First-principles data

HSE06 predicts that K$_{2}$SrZn$_{2}$S$_{4}$ (C2/m, #12) has a computed widest gap near the Fermi level of 3.216 eV and a computed gap between filled and empty levels of 3.216 eV.

r2SCAN predicts that a Fe substitutional on Cu (Fe$_{\mathrm{Cu}}$) in copper monoxide (I4/m, #87) (1 out of 16) has a spin polarisation near the Fermi level of -9.97 %, a net spin moment of the cell of 5.507 μB and a largest spin moment on one atom of 3.762 μB.

PET-OMat-S (machine-learned potential) gives an Ag substitutional on Ir (Ag$_{\mathrm{Ir}}$) in ScHfIr$_{2}$ (P4/mmm, #123) (1 out of 16) a substitution energy of 1.61 eV.

PBEsol gives the (11$\bar{2}$0) MgY$_{2}$CoO$_{6}$ surface (R$\bar{3}$, #148) (d$_{slab}$ = 5.4 Å) a density of states within about 0.2 eV of the Fermi level of 0.519 states/eV per atom, a spin polarisation near the Fermi level of -85.67 % and a largest spin moment on one atom of 1.895 μB.

r2SCAN gives an I substitutional on Te (I$_{\mathrm{Te}}$) in Cd$_{2}$Zn$_{2}$S$_{3}$Te (R3m, #160) (1 out of 4) a substitution energy of 0.62 eV.

r2SCAN gives ScGeO (P4/nmm, #129) a density of states within about 0.4 eV of the Fermi level of 0.183 states/eV per atom.

HSE12s predicts that ordered Sn$_{0.2}$Ge$_{0.8}$ (Cm, #8) has a density of states within about 0.4 eV of the Fermi level of 0.014 states/eV per atom.

LDA gives a Sb substitutional on Bi (Sb$_{\mathrm{Bi}}$) (site 2 of 2) in RbKSn$_{2}$Bi$_{2}$ (P3m1, #156) (1 out of 8) (remark: doubtful: it includes the strain energy of another functional's geometry) a substitution energy of -0.18 eV.